With MACE-MPA-0 (machine-learned potential), we obtain for monoclinic Sc₂Hf₂N₃(001) surface (space group C2/m, no. 12) (thickness t = 10.8 Å) a specific surface energy of 1.30 J/m2.
With Stillinger-Weber (force field), we obtain for monoclinic Zn₆S₅Se(100) surface (space group C2, no. 5) (thickness t = 5.7 Å) a specific surface energy of 1.16 J/m2.